DFT results

Crystal & System & Method & Remark & XPS chemical shift ΔEb of the Ga 2p level relative to its mean in the defect-free film [eV] \\
\hline
amorphous InGaZnO4 with a low mass density of 5.24 g cm⁻³ & Ga atom (with a share of the trapped electrons; neighbours O at 1.90, 1.90 and 1.93 Å; nearest metal Ga at 2.44 Å; 1.62 Å from the defect) at an O vacancy (charge 0; the missing O was bonded to 2 Ga and 1 Zn; nearest metals Ga at 1.5 Å, Ga at 1.6 Å, Zn at 1.9 Å, Zn at 3.1 Å and Ga at 3.7 Å) & LAK ΔSCF on r²SCAN geometries & not checked against measurements; a learned potential made the glass & 0.11 \\